Relaxed structures from a DFT study of SiH2I2 adsorbed on Si-terminated CoSi2(111) precovered with 3.4 (EtCp) per nm²

They can include metastable forms and reference structures, such as a clean host or a free molecule. Learned potentials proposed many of the starting structures, and made any amorphous part.

A slab (C35Co48H47I2Si97), relaxed in rev-vdW-DF2 with the first 72 atoms held:
229
Lattice="13.1029 0 0 -6.5515 11.3475 0 0 0 32.5" pbc="T T F"
Si 4.368 0 6
Si 10.919 0 6
Si 1.092 1.891 6
Si 7.643 1.891 6
Si -2.184 3.783 6
Si 4.368 3.783 6
Si 1.092 5.674 6
Si 7.643 5.674 6
Si -2.184 7.565 6
Si 4.368 7.565 6
Si -5.46 9.456 6
Si 1.092 9.456 6
Co 2.184 0 6.772
Co 8.735 0 6.772
Co -1.092 1.891 6.772
Co 5.46 1.891 6.772
Co 2.184 3.783 6.772
Co 8.735 3.783 6.772
Co -1.092 5.674 6.772
Co 5.459 5.674 6.772
Co -4.368 7.565 6.772
Co 2.184 7.565 6.772
Co -1.092 9.456 6.772
Co 5.459 9.456 6.772
Si 0 0 7.544
Si 6.551 0 7.544
Si 3.276 1.891 7.544
Si 9.827 1.891 7.544
Si 0 3.783 7.544
Si 6.551 3.783 7.544
Si -3.276 5.674 7.544
Si 3.276 5.674 7.544
Si 0 7.565 7.544
Si 6.551 7.565 7.544
Si -3.276 9.456 7.544
Si 3.276 9.456 7.544
Si 2.184 0 9.088
Si 8.735 0 9.088
Si -1.092 1.891 9.088
Si 5.46 1.891 9.088
Si 2.184 3.783 9.088
Si 8.735 3.783 9.088
Si -1.092 5.674 9.088
Si 5.459 5.674 9.088
Si -4.368 7.565 9.088
Si 2.184 7.565 9.088
Si -1.092 9.456 9.088
Si 5.459 9.456 9.088
Co 0 0 9.861
Co 6.551 0 9.861
Co 3.276 1.891 9.861
Co 9.827 1.891 9.861
Co 0 3.783 9.861
Co 6.551 3.783 9.861
Co -3.276 5.674 9.861
Co 3.276 5.674 9.861
Co 0 7.565 9.861
Co 6.551 7.565 9.861
Co -3.276 9.456 9.861
Co 3.276 9.456 9.861
Si 4.368 0 10.633
Si 10.919 0 10.633
Si 1.092 1.891 10.633
Si 7.643 1.891 10.633
Si -2.184 3.783 10.633
Si 4.368 3.783 10.633
Si 1.092 5.674 10.633
Si 7.643 5.674 10.633
Si -2.184 7.565 10.633
Si 4.368 7.565 10.633
Si -5.46 9.456 10.633
Si 1.092 9.456 10.633
Si 6.523 0.001 12.182
Si 3.288 1.922 12.18
Si 9.818 1.88 12.162
Si 0.011 3.779 12.17
Si 6.564 3.769 12.18
Si 3.28 5.681 12.177
Si 9.811 5.679 12.181
Si 0.019 7.577 12.171
Si 6.557 7.589 12.177
Si 3.286 9.429 12.18
Si -3.285 9.473 12.165
Si 6.521 11.345 12.182
Co 1.106 1.869 12.937
Co 10.912 3.772 12.916
Co 1.103 5.677 12.946
Co -2.181 7.584 12.918
Co 1.11 9.482 12.945
Co 4.328 0.017 12.971
Co 7.648 1.86 12.961
Co 4.394 3.815 12.955
Co 7.615 5.681 12.964
Co 4.388 7.544 12.965
Co -5.458 9.49 12.976
Co 4.327 11.332 12.959
Si 12.007 1.886 13.639
Si -4.359 7.581 13.649
Si 5.455 1.905 13.689
Si 2.184 3.789 13.675
Si 8.736 3.777 13.653
Si -1.088 5.677 13.656
Si 2.185 7.559 13.706
Si -1.09 9.467 13.663
Si 5.457 9.452 13.702
Si 2.174 0.011 13.791
Si 5.459 5.687 13.805
Si 2.177 11.344 13.79
Si 1.113 1.872 15.245
Si -2.163 3.784 15.213
Si -2.116 7.572 15.22
Si 10.855 0.012 15.267
Si 7.685 1.858 15.266
Si 4.368 3.865 15.272
Si 1.049 5.682 15.31
Si 7.587 5.719 15.273
Si 4.371 7.515 15.287
Si -5.415 9.5 15.292
Si 1.138 9.472 15.25
Si -2.247 11.321 15.28
Co -1.071 1.906 15.903
Co 2.171 3.761 15.94
Co 8.719 3.793 15.922
Co -4.308 7.588 15.906
Co -1.026 9.431 15.942
Co 5.446 1.911 15.964
Co -1.132 5.671 15.951
Co 2.172 7.581 15.986
Co 5.456 9.442 15.979
Co 2.167 0.007 16.282
Co 8.725 0.023 16.292
Co 5.443 5.715 16.273
Si 6.432 0.003 16.539
Si 9.808 5.678 16.512
Si 12.978 0.014 16.553
Si 3.288 1.968 16.614
Si 6.571 3.75 16.609
Si 3.296 9.396 16.633
Si 9.905 2.013 16.743
Si 6.669 7.66 16.742
Si 0.029 3.761 16.789
Si 3.102 5.652 16.848
Si -3.163 9.377 16.765
Si 0.02 7.556 16.895
C -1.674 5.628 17.937
C 8.564 0.736 18.235
C 5.585 6.388 18.198
C -4.52 10.727 18.247
C 5.976 4.961 18.342
C 2.457 0.768 18.415
H 7.542 1.073 18.435
H -2.692 5.565 18.43
C 2.44 10.71 18.45
C -0.925 4.388 18.458
H 4.606 6.753 18.502
H -5.533 10.403 18.509
H 1.712 1.545 18.628
H -1.595 3.53 18.62
H 1.569 5.52 18.564
C -0.974 6.838 18.564
C 9.688 1.632 18.684
H 5.201 4.264 18.677
C 6.725 7.22 18.706
C -3.376 9.858 18.688
H 1.704 9.925 18.654
C 2.645 5.642 18.787
H -1.647 7.69 18.752
C 3.744 0.723 19.122
C 7.247 4.992 19.084
H -0.488 1.569 19.219
H 9.428 2.554 19.221
H -0.472 9.887 19.165
C 3.715 10.78 19.17
C 10.667 0.731 19.318
C 7.663 6.273 19.318
H 2.61 7.861 19.287
H 6.487 8.142 19.254
H -3.621 8.96 19.263
C -2.388 10.78 19.279
H 4.296 1.606 19.44
H 3.036 3.486 19.393
H 7.754 4.09 19.428
H 4.268 9.902 19.505
C 2.872 6.854 19.614
H -3.469 7.069 19.586
C 3.11 4.539 19.663
C -0.313 4.896 19.707
C -0.38 6.25 19.805
C -1.139 10.311 19.944
C 11.904 1.219 19.996
H 6.402 0.903 20.167
C 8.803 6.679 20.201
H 6.337 10.643 20.319
H 0.128 4.241 20.462
H 9.767 4.743 20.547
H 11.656 2.119 20.59
H -1.398 9.457 20.593
C 6.151 0.015 20.768
C 3.575 5.058 20.835
C 3.429 6.508 20.814
H 8.469 7.538 20.814
H 0.697 7.831 20.784
C 12.58 0.185 20.89
C -0.066 7.067 21.02
C 9.33 5.577 21.119
H 0.541 10.955 21.167
H 0.376 0.621 21.349
H -0.979 7.641 21.268
H 5.882 7.833 21.347
H -4.185 10.172 21.357
H 5.54 0.356 21.617
H 3.994 4.487 21.667
H 8.524 5.172 21.749
H 3.47 8.447 21.705
H 5.354 11.199 21.694
H -2.983 5.968 21.776
C 3.818 7.425 21.934
H 1.255 5.674 22.057
C 0.348 6.264 22.249
C 5.329 7.445 22.215
H 5.709 6.433 22.421
H -0.452 5.568 22.55
Si -4.153 10.484 22.808
H 3.292 7.115 22.856
I 2.843 1.538 23.08
H 0.55 6.933 23.098
H 5.56 8.08 23.084
H -5.438 10.17 23.485
I -2.405 9.091 23.83

A slab (C35Co48H47I2Si97), relaxed in rev-vdW-DF2 with the first 72 atoms held:
229
Lattice="13.1029 0 0 -6.5515 11.3475 0 0 0 32.5" pbc="T T F"
Si 4.368 0 6
Si 10.919 0 6
Si 1.092 1.891 6
Si 7.643 1.891 6
Si -2.184 3.783 6
Si 4.368 3.783 6
Si 1.092 5.674 6
Si 7.643 5.674 6
Si -2.184 7.565 6
Si 4.368 7.565 6
Si -5.46 9.456 6
Si 1.092 9.456 6
Co 2.184 0 6.772
Co 8.735 0 6.772
Co -1.092 1.891 6.772
Co 5.46 1.891 6.772
Co 2.184 3.783 6.772
Co 8.735 3.783 6.772
Co -1.092 5.674 6.772
Co 5.459 5.674 6.772
Co -4.368 7.565 6.772
Co 2.184 7.565 6.772
Co -1.092 9.456 6.772
Co 5.459 9.456 6.772
Si 0 0 7.544
Si 6.551 0 7.544
Si 3.276 1.891 7.544
Si 9.827 1.891 7.544
Si 0 3.783 7.544
Si 6.551 3.783 7.544
Si -3.276 5.674 7.544
Si 3.276 5.674 7.544
Si 0 7.565 7.544
Si 6.551 7.565 7.544
Si -3.276 9.456 7.544
Si 3.276 9.456 7.544
Si 2.184 0 9.088
Si 8.735 0 9.088
Si -1.092 1.891 9.088
Si 5.46 1.891 9.088
Si 2.184 3.783 9.088
Si 8.735 3.783 9.088
Si -1.092 5.674 9.088
Si 5.459 5.674 9.088
Si -4.368 7.565 9.088
Si 2.184 7.565 9.088
Si -1.092 9.456 9.088
Si 5.459 9.456 9.088
Co 0 0 9.861
Co 6.551 0 9.861
Co 3.276 1.891 9.861
Co 9.827 1.891 9.861
Co 0 3.783 9.861
Co 6.551 3.783 9.861
Co -3.276 5.674 9.861
Co 3.276 5.674 9.861
Co 0 7.565 9.861
Co 6.551 7.565 9.861
Co -3.276 9.456 9.861
Co 3.276 9.456 9.861
Si 4.368 0 10.633
Si 10.919 0 10.633
Si 1.092 1.891 10.633
Si 7.643 1.891 10.633
Si -2.184 3.783 10.633
Si 4.368 3.783 10.633
Si 1.092 5.674 10.633
Si 7.643 5.674 10.633
Si -2.184 7.565 10.633
Si 4.368 7.565 10.633
Si -5.46 9.456 10.633
Si 1.092 9.456 10.633
Si 6.542 0.003 12.18
Si 13.076 0.003 12.186
Si 3.283 1.918 12.177
Si 9.826 1.88 12.167
Si 0.008 3.791 12.17
Si 6.556 3.762 12.184
Si 3.28 5.67 12.178
Si 9.81 5.674 12.18
Si 0.022 7.58 12.172
Si 6.546 7.568 12.17
Si 3.294 9.429 12.187
Si -3.285 9.476 12.161
Co 4.358 0.017 12.946
Co 1.097 1.893 12.931
Co 10.914 3.774 12.922
Co -2.177 7.579 12.919
Co 7.631 9.463 12.939
Co 7.656 1.859 12.961
Co 4.387 3.806 12.978
Co 1.105 5.681 12.956
Co 7.611 5.669 12.969
Co 4.386 7.536 12.972
Co 1.12 9.487 12.952
Co 4.332 11.337 12.977
Si -4.363 7.575 13.622
Si -1.09 9.469 13.645
Si 2.177 0.011 13.699
Si -1.087 1.894 13.662
Si 5.46 1.9 13.695
Si 2.182 3.789 13.7
Si 8.74 3.773 13.658
Si -1.086 5.677 13.658
Si 2.186 7.561 13.704
Si 5.458 9.447 13.701
Si 8.736 0.002 13.812
Si 5.449 5.674 13.816
Si -2.15 3.771 15.221
Si -2.13 7.582 15.223
Si -5.437 9.482 15.243
Si 4.289 0.016 15.263
Si 10.862 0.025 15.297
Si 1.129 1.884 15.262
Si 7.687 1.854 15.272
Si 4.358 3.84 15.32
Si 1.053 5.67 15.321
Si 7.577 5.694 15.274
Si 4.367 7.515 15.295
Si 1.124 9.492 15.263
Co -1.06 1.902 15.936
Co 8.731 3.783 15.929
Co -1.132 5.668 15.945
Co -4.33 7.566 15.873
Co -1.054 9.456 15.91
Co 5.465 1.92 15.967
Co 2.177 3.757 15.972
Co 2.161 7.587 15.977
Co 5.446 9.45 15.985
Co 2.139 0 16.067
Co 8.721 0.031 16.325
Co 5.445 5.716 16.284
Si 9.809 5.668 16.494
Si 6.411 0.004 16.566
Si 13.049 0 16.569
Si 6.584 3.751 16.624
Si 3.284 9.402 16.625
Si 6.662 7.669 16.728
Si -3.215 9.412 16.693
Si 3.318 1.933 16.796
Si 9.913 2.012 16.773
Si 0.029 3.78 16.84
Si -0.005 7.586 16.832
Si 3.106 5.669 16.856
C -1.709 5.674 17.928
C -4.457 11.267 18.135
C 5.6 6.395 18.208
C 8.587 0.786 18.279
H 7.577 1.169 18.447
C 6.029 4.984 18.362
H -2.719 5.616 18.433
C -0.919 4.484 18.508
H 4.618 6.743 18.523
C -1.036 6.934 18.477
C -3.624 10.029 18.51
C 2.402 10.746 18.483
C 2.906 1.141 18.581
H 1.579 5.563 18.591
H -1.729 7.781 18.612
H -5.439 11.237 18.636
C 9.749 1.631 18.721
H -1.559 3.617 18.736
H 5.273 4.276 18.717
C 6.727 7.26 18.69
H 1.639 9.982 18.672
C 2.652 5.731 18.797
H -4.196 9.244 19.026
H 2.312 1.889 19.135
C 7.309 5.052 19.087
H -0.434 1.49 19.168
H 5.578 2.068 19.236
H 2.544 7.957 19.236
H 6.474 8.186 19.221
C 3.693 10.754 19.174
C 4.069 0.585 19.33
C 10.709 0.685 19.319
H 9.535 2.559 19.267
C 7.694 6.347 19.305
C -2.476 10.576 19.269
H 3.183 3.618 19.428
H 7.845 4.166 19.43
H -3.476 7.243 19.544
H 4.216 9.85 19.488
C 2.85 6.973 19.586
C 3.184 4.674 19.686
C -0.315 5.091 19.723
C -0.425 6.447 19.743
H -1.703 9.943 19.711
C 11.994 1.1 19.96
C 5.074 1.457 20.014
H 6.317 10.453 20.105
C 8.827 6.809 20.169
H 0.127 11.338 20.254
H 0.144 4.494 20.513
H 9.854 4.902 20.521
H 11.8 1.962 20.626
H 0.65 8.11 20.562
H 4.539 2.187 20.65
C 6.133 11.333 20.742
C 3.652 5.239 20.837
C 3.438 6.679 20.787
H 8.46 7.654 20.782
C 6.111 0.717 20.855
C -0.121 7.381 20.873
H -1.032 7.99 21.049
H 0.557 0.311 21.132
C 9.405 5.732 21.089
H 6.833 1.421 21.295
H 5.894 7.987 21.33
H 1.351 2.785 21.36
H 3.473 8.65 21.611
H 5.517 11.005 21.594
H 5.629 0.166 21.678
H 4.136 4.711 21.662
H 8.62 5.313 21.738
H -2.908 6.15 21.728
C 3.81 7.635 21.882
H 1.209 6.112 22.033
C 0.291 6.701 22.174
C 5.312 7.651 22.2
H -0.498 6.022 22.532
H 5.673 6.647 22.47
Si 1.463 2.783 22.842
H 3.26 7.361 22.801
H 0.483 7.444 22.963
H 5.53 8.328 23.039
H 2.134 3.999 23.364
I 2.803 0.829 23.484
I -0.808 2.708 23.781

A slab (C35Co48H47I2Si97), relaxed in rev-vdW-DF2 with the first 72 atoms held:
229
Lattice="13.1029 0 0 -6.5515 11.3475 0 0 0 32.5" pbc="T T F"
Si 4.368 0 6
Si 10.919 0 6
Si 1.092 1.891 6
Si 7.643 1.891 6
Si -2.184 3.783 6
Si 4.368 3.783 6
Si 1.092 5.674 6
Si 7.643 5.674 6
Si -2.184 7.565 6
Si 4.368 7.565 6
Si -5.46 9.456 6
Si 1.092 9.456 6
Co 2.184 0 6.772
Co 8.735 0 6.772
Co -1.092 1.891 6.772
Co 5.46 1.891 6.772
Co 2.184 3.783 6.772
Co 8.735 3.783 6.772
Co -1.092 5.674 6.772
Co 5.459 5.674 6.772
Co -4.368 7.565 6.772
Co 2.184 7.565 6.772
Co -1.092 9.456 6.772
Co 5.459 9.456 6.772
Si 0 0 7.544
Si 6.551 0 7.544
Si 3.276 1.891 7.544
Si 9.827 1.891 7.544
Si 0 3.783 7.544
Si 6.551 3.783 7.544
Si -3.276 5.674 7.544
Si 3.276 5.674 7.544
Si 0 7.565 7.544
Si 6.551 7.565 7.544
Si -3.276 9.456 7.544
Si 3.276 9.456 7.544
Si 2.184 0 9.088
Si 8.735 0 9.088
Si -1.092 1.891 9.088
Si 5.46 1.891 9.088
Si 2.184 3.783 9.088
Si 8.735 3.783 9.088
Si -1.092 5.674 9.088
Si 5.459 5.674 9.088
Si -4.368 7.565 9.088
Si 2.184 7.565 9.088
Si -1.092 9.456 9.088
Si 5.459 9.456 9.088
Co 0 0 9.861
Co 6.551 0 9.861
Co 3.276 1.891 9.861
Co 9.827 1.891 9.861
Co 0 3.783 9.861
Co 6.551 3.783 9.861
Co -3.276 5.674 9.861
Co 3.276 5.674 9.861
Co 0 7.565 9.861
Co 6.551 7.565 9.861
Co -3.276 9.456 9.861
Co 3.276 9.456 9.861
Si 4.368 0 10.633
Si 10.919 0 10.633
Si 1.092 1.891 10.633
Si 7.643 1.891 10.633
Si -2.184 3.783 10.633
Si 4.368 3.783 10.633
Si 1.092 5.674 10.633
Si 7.643 5.674 10.633
Si -2.184 7.565 10.633
Si 4.368 7.565 10.633
Si -5.46 9.456 10.633
Si 1.092 9.456 10.633
Si 6.537 0.004 12.18
Si 13.077 0.003 12.187
Si 3.281 1.918 12.177
Si 9.826 1.881 12.166
Si 0.007 3.79 12.171
Si 6.554 3.765 12.184
Si 3.279 5.671 12.178
Si 9.808 5.676 12.18
Si 0.021 7.58 12.171
Si 6.546 7.571 12.171
Si 3.294 9.43 12.186
Si -3.287 9.476 12.162
Co 1.097 1.893 12.933
Co 10.912 3.775 12.922
Co -2.179 7.58 12.919
Co 1.119 9.488 12.95
Co 7.631 9.465 12.943
Co 4.352 0.017 12.95
Co 7.654 1.861 12.959
Co 4.386 3.807 12.978
Co 1.103 5.681 12.955
Co 7.608 5.671 12.972
Co 4.386 7.537 12.97
Co 4.333 11.338 12.973
Si -4.363 7.577 13.626
Si -1.091 9.469 13.641
Si 2.173 0.012 13.71
Si -1.089 1.894 13.662
Si 5.458 1.901 13.69
Si 2.18 3.79 13.7
Si 8.738 3.775 13.655
Si -1.088 5.678 13.658
Si 2.185 7.561 13.7
Si 5.456 9.448 13.702
Si 8.737 0.005 13.806
Si 5.445 5.676 13.818
Si -2.155 3.776 15.22
Si -2.133 7.583 15.223
Si 4.283 0.015 15.268
Si 10.866 0.026 15.29
Si 1.126 1.877 15.266
Si 7.686 1.861 15.266
Si 4.351 3.841 15.318
Si 1.049 5.67 15.32
Si 7.568 5.705 15.279
Si 4.362 7.518 15.293
Si -5.442 9.486 15.25
Si 1.128 9.495 15.258
Co -1.065 1.906 15.936
Co 8.722 3.794 15.925
Co -1.135 5.67 15.946
Co -4.332 7.574 15.878
Co -1.049 9.454 15.903
Co 5.462 1.92 15.96
Co 2.171 3.753 15.971
Co 2.157 7.59 15.972
Co 5.444 9.45 15.987
Co -4.418 11.344 16.092
Co 8.727 0.038 16.311
Co 5.433 5.719 16.287
Si 6.418 0.004 16.545
Si 9.805 5.675 16.496
Si 13.037 0.004 16.583
Si 6.574 3.757 16.619
Si 3.283 9.406 16.624
Si 6.658 7.668 16.735
Si -3.206 9.413 16.695
Si 3.314 1.937 16.799
Si 9.906 2.024 16.762
Si 0.024 3.781 16.84
Si -0.008 7.585 16.838
Si 3.096 5.668 16.853
C -1.709 5.674 17.928
C 5.573 6.404 18.213
C -4.404 11.255 18.165
C 8.576 0.79 18.256
H 7.56 1.153 18.422
C 5.982 4.989 18.367
H -2.723 5.614 18.429
C -0.924 4.481 18.506
H 4.593 6.764 18.522
C -1.04 6.93 18.489
C -3.54 10.03 18.519
C 2.42 10.759 18.474
C 2.949 1.142 18.594
H 1.548 5.58 18.563
H -1.734 7.776 18.625
C 9.714 1.663 18.707
H -1.569 3.615 18.722
H 5.216 4.285 18.706
C 6.71 7.254 18.696
H 1.668 9.986 18.67
H -5.381 11.21 18.674
C 2.619 5.749 18.78
H 5.655 2.069 19.084
C 7.261 5.037 19.095
H -4.081 9.242 19.065
H -0.463 1.57 19.228
H 2.36 1.879 19.167
H 9.472 2.592 19.239
H 2.509 7.984 19.175
H 6.471 8.183 19.228
C -2.37 10.6 19.233
C 3.702 10.801 19.181
C 4.147 0.61 19.302
C 10.682 0.744 19.329
C 7.664 6.326 19.311
H 7.781 4.144 19.443
H 3.099 3.643 19.481
H 4.242 9.912 19.509
C 2.8 7.005 19.552
H -3.506 7.221 19.563
H -1.557 9.983 19.624
C 3.117 4.706 19.708
C -0.326 5.076 19.73
C -0.438 6.433 19.758
C 5.17 1.515 19.916
C 11.934 1.204 20.003
H 6.741 0.023 20.242
C 8.798 6.772 20.181
H 6.347 10.609 20.256
H 4.652 2.288 20.512
H 0.13 4.474 20.519
H 9.829 4.865 20.504
H 11.701 2.089 20.624
H 0.627 8.085 20.612
C 6.227 0.833 20.781
C 3.349 6.732 20.775
H 8.424 7.603 20.809
C 12.61 0.137 20.86
C 3.547 5.29 20.862
C -0.157 7.36 20.899
H 6.994 1.556 21.101
C 9.377 5.684 21.084
H -1.069 7.972 21.052
H 0.416 0.539 21.328
H 5.762 8.127 21.296
H -4.423 10.011 21.288
H 3.324 8.71 21.577
H 5.78 0.4 21.688
H 3.975 4.772 21.723
H 8.592 5.255 21.727
H -2.94 6.096 21.733
H 5.387 11.131 21.658
C 3.692 7.709 21.858
H 1.128 6.073 22.097
C 0.215 6.675 22.21
C 5.193 7.775 22.17
H -2.132 9.839 22.223
H 5.589 6.784 22.442
H -0.591 6.005 22.546
Si -3.549 10.203 22.47
H 3.153 7.428 22.782
H 0.39 7.416 23.003
H 5.396 8.461 23.006
I 2.894 1.218 23.143
I -4.37 8.709 24.245
